Calculated properties

Q: What does mBEEF give for a neutral barium interstitial in ordered Ba₀.₅Sr₀.₂₅Ca₀.₂₅Se (P2/m, #10) (32-atom supercell) (remark: doubtful: the moment doesn't fit the electron count, so bands are partly filled on this k-mesh)?
A: The total magnetization of the cell is 1.419 Bohr magnetons and the maximum spin magnetic moment on a single atom is 0.075 Bohr magnetons.

Q: What does HSE06 give for scandium incorporated on the zirconium sublattice in Ba1 O3 Zr1 (Imma, #74) (1/8 substitution) (remark: doubtful)?
A: The total magnetization of the cell is 1 Bohr magnetons.

Q: What does rVV10 give for chromium incorporated on the molybdenum sublattice in ordered VW₀.₅Mo₀.₅Te₄ (P3m1, #156) (1/4 substitution) (remark: doubtful: the moment doesn't fit the electron count, so bands are partly filled on this k-mesh)?
A: The total magnetization of the cell is 7.641 Bohr magnetons and the maximum spin magnetic moment on a single atom is 1.172 Bohr magnetons.

Task: estimate the r2SCAN result for arsenic incorporated on the oxygen sublattice (5-fold site) in CaGeO₃ perovskite (Pnma, #62) (1/24 substitution).
Answer: total magnetization of the cell 1 Bohr magnetons and maximum spin magnetic moment on a single atom 0.368 Bohr magnetons

Q: What does AM05 give for selenium incorporated on the gallium sublattice in Ag1 Ga1 Te2 (I-42d, #122) (1/8 substitution)?
A: The total magnetization of the cell is 0.962 Bohr magnetons and the maximum spin magnetic moment on a single atom is 0.303 Bohr magnetons.

Task: estimate the GAM result for In substituting for Ni in Na2NiFeF7 (Imma) (1 in 4) (remark: not the ground state).
Answer: total magnetization of the cell 25 Bohr magnetons and maximum spin magnetic moment on a single atom 4.101 Bohr magnetons

Q: What does LDA give for antimony incorporated on the silicon sublattice in Cu2 Se4 Si1 Zn1 (Pmn2₁, #31) (1/4 substitution) (remark: doubtful: the moment doesn't fit the electron count, so bands are partly filled on this k-mesh)?
A: The total magnetization of the cell is 0.623 Bohr magnetons and the maximum spin magnetic moment on a single atom is 0.112 Bohr magnetons.

Q: What does revM11 give for Gd substituting for Nb in Mg3Nb6O11 (P-3m1) (1 in 12) (remark: doubtful)?
A: The total magnetization of the cell is 6 Bohr magnetons and the maximum spin magnetic moment on a single atom is 6.919 Bohr magnetons.

Task: estimate the r2SCAN result for a neutral F interstitial in CsHgAlF6 (P312) (27-atom cell).
Answer: total magnetization of the cell 1 Bohr magnetons and maximum spin magnetic moment on a single atom 0.380 Bohr magnetons

Q: What does HSE06+D3(BJ) give for germanium incorporated on the arsenic sublattice (5-fold site) in As2 S3 (Pnma, #62) (x_Ge = 6.25%)?
A: The total magnetization of the cell is 1 Bohr magnetons and the maximum spin magnetic moment on a single atom is 0.200 Bohr magnetons.

Task: estimate the LDA result for iridium incorporated on the tungsten sublattice in Ba3 O9 W2 (R-3c, #167) (1/4 substitution).
Answer: total magnetization of the cell 3 Bohr magnetons and maximum spin magnetic moment on a single atom 1.381 Bohr magnetons

Q: What does N12 give for Cd substituting for Ga in rock-salt GaN (Fm-3m) (1 in 27) (remark: doubtful)?
A: The total magnetization of the cell is 0.556 Bohr magnetons and the maximum spin magnetic moment on a single atom is 0.042 Bohr magnetons.

Task: estimate the PBEsol+SOC result for nickel incorporated on the aluminum sublattice in Rh2O3(II)-type Al₂O₃ (1/16 substitution).
Answer: total magnetization of the cell 1 Bohr magnetons, maximum spin magnetic moment on a single atom 0.706 Bohr magnetons and magnitude of the largest atomic orbital magnetic moment 0.076 Bohr magnetons

Task: estimate the HSE03 result for a neutral La-on-Zr antisite in LaZr2CrN4 (P21/m) (32-atom cell).
Answer: total magnetization of the cell 11.92 Bohr magnetons

Task: estimate the r2SCAN+D3(BJ) result for a neutral lanthanum interstitial in Cl2 H1 La1 (R3m, #160) (28-atom supercell).
Answer: total magnetization of the cell 3 Bohr magnetons

Task: estimate the PBEsol result for I substituting for S (site 4 of 4) in 8H-ZnS (P63mc) (12.5% I) (remark: doubtful: the moment doesn't fit the electron count, so bands are partly filled on this k-mesh).
Answer: total magnetization of the cell 0.625 Bohr magnetons and maximum spin magnetic moment on a single atom 0.133 Bohr magnetons

Task: estimate the r2SCAN result for copper incorporated on the zinc sublattice in perovskite ZnGeO₃ (Pnma, #62) (1/8 substitution).
Answer: total magnetization of the cell 1 Bohr magnetons and maximum spin magnetic moment on a single atom 0.684 Bohr magnetons

Q: What does PBEsol give for a neutral vacant fluorine site (site 1 of 3) in F5 Mn1 Sc1 (C2/c, #15) (28-atom supercell)?
A: The total magnetization of the cell is 19 Bohr magnetons and the maximum spin magnetic moment on a single atom is 4.240 Bohr magnetons.

Task: estimate the r2SCAN-L result for Au substituting for Zr in monoclinic ZrO2 (P21/c) (1 in 8).
Answer: total magnetization of the cell 1 Bohr magnetons and maximum spin magnetic moment on a single atom 0.349 Bohr magnetons

Q: What does PBEsol give for Zr substituting for Nb (4-fold site) in KNb3O8 (P21/m) (1 in 12) (remark: doubtful: it relaxed to a cell whose proportions differ from the given one's by over 8%)?
A: The total magnetization of the cell is 1 Bohr magnetons and the maximum spin magnetic moment on a single atom is 0.143 Bohr magnetons.

Task: estimate the PBEsol result for a neutral vacant oxygen site (site 2 of 2) in Cr2 Ni1 O6 Ti1 (R3, #146) (40-atom supercell) (remark: doubtful: the run may have ended in a false, metastable or unconverged electronic or spin state).
Answer: total magnetization of the cell 18 Bohr magnetons and maximum spin magnetic moment on a single atom 2.556 Bohr magnetons

Q: What does EV93 give for Sb substituting for Se in Ga3AlSeTe5 (Cm) (1 in 5)?
A: The total magnetization of the cell is 1 Bohr magnetons and the maximum spin magnetic moment on a single atom is 0.327 Bohr magnetons.

Task: estimate the HLE16 result for thallium incorporated on the cadmium sublattice (site 4 of 4) in ordered Cd₀.₅Zn₀.₅S₀.₁₂₅Se₀.₈₇₅ (Pm, #6) (1/8 substitution) (remark: doubtful: the moment doesn't fit the electron count, so bands are partly filled on this k-mesh).
Answer: total magnetization of the cell 0.783 Bohr magnetons and maximum spin magnetic moment on a single atom 0.162 Bohr magnetons

Q: What does r2SCAN give for molybdenum incorporated on the tantalum sublattice in Co7 Ta1 (Fm-3m, #225) (1/4 substitution) (remark: doubtful)?
A: The total magnetization of the cell is 38.53 Bohr magnetons.

Q: What does PBEsol give for a neutral Cl vacancy in MnBiS2Cl (Pnma) (40-atom cell) (remark: not the ground state; doubtful)?
A: The total magnetization of the cell is 39 Bohr magnetons.

Q: What does mTASK give for a neutral Li vacancy (site 2 of 2) in Li3PS4 (Pmn21) (32-atom cell)?
A: The total magnetization of the cell is 1.003 Bohr magnetons and the maximum spin magnetic moment on a single atom is 0.188 Bohr magnetons.

Q: What does TM give for a neutral vacant silicon site (site 2 of 7) in ordered Sn₀.₂₅Ge₀.₃₁₂₅Si₀.₄₃₇₅ (P3m1, #156) (48-atom supercell) (remark: doubtful: the moment doesn't fit the electron count, so bands are partly filled on this k-mesh)?
A: The total magnetization of the cell is 0.703 Bohr magnetons and the maximum spin magnetic moment on a single atom is 0.071 Bohr magnetons.

Task: estimate the r2SCAN+rVV10 result for a neutral vacant mercury site in Hg1 O3 Pb1 (R-3, #148) (40-atom supercell).
Answer: total magnetization of the cell 2.074 Bohr magnetons and maximum spin magnetic moment on a single atom 0.175 Bohr magnetons

Task: estimate the r2SCAN result for germanium incorporated on the nickel sublattice in ilmenite-type NiTiO₃ (1/8 substitution) (remark: not the ground state).
Answer: total magnetization of the cell 12 Bohr magnetons and maximum spin magnetic moment on a single atom 1.593 Bohr magnetons

Q: What does r2SCAN+rVV10 give for gold incorporated on the tungsten sublattice in O3 W1 (Pm-3m, #221) (1/8 substitution) (remark: doubtful)?
A: The total magnetization of the cell is 0.333 Bohr magnetons and the maximum spin magnetic moment on a single atom is 0.032 Bohr magnetons.

Q: What does r2SCAN+rVV10 give for Sb substituting for Se (5-fold site) in MnSe (Amm2) (1 in 12)?
A: The total magnetization of the cell is 0.938 Bohr magnetons and the maximum spin magnetic moment on a single atom is 4.333 Bohr magnetons.

Task: estimate the PBEsol result for gallium incorporated on the magnesium sublattice (site 1 of 2) in high-pressure clinoenstatite (MgSiO₃) (C2/c, #15) (1/12 substitution) (remark: doubtful: the moment doesn't fit the electron count, so bands are partly filled on this k-mesh).
Answer: total magnetization of the cell 0.889 Bohr magnetons and maximum spin magnetic moment on a single atom 0.235 Bohr magnetons